First-principles data

Within r2SCAN+rVV10, AuGaTe4Zn2 [I-42m] is found to have a formation energy of -0.38 eV per atom.
Within r²SCAN, O4SnZr [Cmmm] is found to have a formation energy of -2.77 eV per atom.
CsTmCoS3 [Cmcm] was studied in r2SCAN+rVV10, where its formation energy equals -1.63 eV per atom.
Within r2SCAN+U, MnO12V5 [P1] is found to have a formation energy of -2.37 eV per atom.
SbTeTm [P4/nmm] was studied in r2SCAN+rVV10, where its formation energy equals -1.23 eV per atom.
FO4V2 [Cm] was studied in r2SCAN+U+rVV10, where its formation energy equals -2.41 eV per atom.
Te9S [P3121] was studied in r²SCAN, where its formation energy equals 0.01 eV per atom.
Within r²SCAN, HfZrO3S [P21/c] is found to have a formation energy of -3.25 eV per atom.
Within HSE06+D3, NaO5SiTa [C2/c] is found to have a formation energy of -2.85 eV per atom.
Ba4O10Zr3 [I4/mmm] was studied in r²SCAN, where its formation energy equals -3.51 eV per atom.
Cu4Sn3 [R-3m] was studied in r²SCAN, where its formation energy equals 0.16 eV per atom.
Co2Ga3Li [P-3m1] was studied in r²SCAN, where its formation energy equals -0.19 eV per atom.
Within r²SCAN, Br4MgZn [P21/c] is found to have a formation energy of -1.34 eV per atom.
Within r2SCAN+rVV10, Al2CdTe4 [Pmm2] is found to have a formation energy of -0.49 eV per atom.
Si2O3 [P6322] was studied in r²SCAN, where its formation energy equals -2.58 eV per atom.
Within r²SCAN, N3YZr2 [P4/mmm] is found to have a formation energy of -1.92 eV per atom.
cubic SbTi3 was studied in GGA-PBEsol, where its formation energy equals -0.43 eV per atom.
B4HoNb [P6/mmm] was studied in r²SCAN, where its formation energy equals -0.84 eV per atom.
Within GGA-PBEsol, ScHfInN [P-3m1] is found to have a formation energy of -1.22 eV per atom.
Within r2SCAN+rVV10, Bi2Te8Y9 [R-3m] is found to have a formation energy of -1.48 eV per atom.
2H-S2Sn was studied in r²SCAN, where its formation energy equals -0.49 eV per atom. In the lab, it shows a formation enthalpy of -149.8 kJ/mol, or -0.5175 eV/atom (berndtite, 298 K).
CuHg2GaTe4 [Pmn21] was studied in r2SCAN+rVV10, where its formation energy equals -0.23 eV per atom.
Within r²SCAN, MgNb2O4 [P63/mmc] is found to have a formation energy of -2.65 eV per atom.
B3LaO6 [C2] was studied in r²SCAN, where its formation energy equals -2.93 eV per atom.